DFT results

HfSi3O8 (P2/m, monoclinic) by MACE-MPA-0 (machine-learned potential) → atomic volume 9 Å³/atom
In4Ga4SSe7 (P3m1, trigonal), 2 GPa by HSE06@PBE → calculated Eg^dir 1.153 eV
Ta2VSi6 (C222, orthorhombic) by PBE (remark: doubtful: it includes the strain energy of another functional's geometry) → formation energy from the elements -0.5 eV per atom
TiMoAl6 (Cmmm, orthorhombic) by r²SCAN → atomic volume 15 Å³/atom